crystal, space group, method, result
monoclinic Ti₄AlSn, C2/m, r2SCAN meta-GGA, modulus of rigidity 69.4 GPa; Young's modulus E 175 GPa; Poisson's coefficient ν 0.26; mass density 5.35 g/cm^3; bulk modulus B 122 GPa; A^U 1.4
tetragonal ScFeCoSi₂, I4̄m2, r2SCAN meta-GGA, density of states at the Fermi energy 0.43 per eV per atom
tetragonal CaIrAs, I4₁md, r2SCAN meta-GGA, 400–700 nm absorption cross section per volume of a sphere in water in the small-particle limit 19 μm²/μm³; 700–1350 nm absorption cross section per volume of a sphere in water in the small-particle limit 7.6 μm²/μm³
orthorhombic In₂GaSn₃, Cmmm, r2SCAN meta-GGA, spectral width of the indefinite-permittivity range 0.00 eV; avg. Im ε_inter for λ from 800 to 2500 nm 84
Rb2NaAl3F12, P21/m, r2SCAN shifted to the HSE06 gap, "direct absorption edge (α = 1 μm⁻¹) 9.52 eV; calculated absorption threshold measured from the band-gap energy 0.17 eV; direct absorption edge (α = 10 μm⁻¹) 10.62 eV; linear absorption coefficient (direct transitions, 589 nm) 0.00 per μm; ideal PCE at 0.5 μm absorber thickness (direct transitions only) 0.0 %"
tetragonal Sr₅Mg₄Ga, P4/mmm, r2SCAN meta-GGA, (ρλ)_max (worst transport axis) 25.1 ×10⁻¹⁶ Ω m²
orthorhombic ScMgAl₂, Cmcm, r2SCAN meta-GGA, avg. Im ε_inter for λ from 800 to 2500 nm 33
triclinic C₃₀H₂₂Cl₄CuN₈O₄, P1̄, r2SCAN+rVV10, electron occupation of the 2p subshell per nitrogen atom 3.2; band center ε_2p − E_VBM of occupied N states -4.92 eV; electron occupation of the 1s subshell per hydrogen atom 0.7; band center ε_1s − E_VBM of occupied H states -5.68 eV; electron occupation of the 3p subshell per chlorine atom 5.0; band center ε_3p − E_VBM of occupied Cl states -3.63 eV